Within MACE-MPA-0+D3(BJ) (machine-learned potential), ordered Ge0.5Si0.5O2 in Pmmm is found to have a volume per atom of 9 Å^3/atom.
Experimentally, unstrained Bi2Te3 (R-3m) has a hole mass of 0.2 m_e (300 K). Within GLLB-SC, bismuth telluride in P-3m1 ((0001) biaxial strain, ε = +2%) is found to have a hole effective mass mh* harmonically averaged over directions of 0.465 m0.